trigonal PbSiC2 (P3m1), on the lattice of SnSiC2 by r²SCAN → lowest optical phonon at the zone centre (negative if imaginary) 137.7 cm⁻¹, mean electronic relative permittivity 9.046, long-wavelength refractive index (mean over directions) 3.008
trigonal Nb4S5Se3 (P3m1), +2% biaxial strain in the (0001) plane by r2SCAN+D3(BJ) → strain normal to the (0001) plane -0.784 %
CuAu-ordered Ga2AsP (P-4m2) by PET-OMat-S+D3(BJ) (machine-learned potential) → volume 22 Å³/atom
trigonal MgCdZn2S4 (magnesium cadmium zinc sulfide) (P3m1), -0.75% biaxial strain in the (0001) plane by GGA-PBEsol → hole mass (harmonic mean over directions) 0.516 m_e, energy relative to the unstrained cell 0.919 meV/atom, mean in-plane stress, positive in tension -0.907 GPa
tetragonal LaNi2SnGe (lanthanum nickel tin germanide) (I4mm) by DFT-LDA → density of states within about 0.2 eV of the Fermi level 0.792 states/eV per atom
trigonal Ga4Te3S (P3m1), -2% biaxial strain in the (0001) plane by PBE+D3(BJ) → lattice constant a 3.895 Å, lattice constant c 16.45 Å, density 5.333 g/cm³, mean distance to the nearest neighbour 2.508 Å, shortest distance from Te to its first shell of neighbours 2.628 Å, longest distance from Te to its first shell of neighbours 2.634 Å
hexagonal WMoS4 (tungsten molybdenum sulfide) (P-6m2), +3% biaxial strain in the (0001) plane, other dimensions held by GFN1-xTB (tight binding) (remark: doubtful: it relaxed to a cell whose proportions differ from the given one's by over 8%) → energy relative to the unstrained cell 20.04 meV/atom, mean in-plane stress, positive in tension 5.848 GPa
GeTe, freestanding sheet by GGA-PBEsol (remark: without LO-TO splitting) → highest zone-center phonon 196 cm-1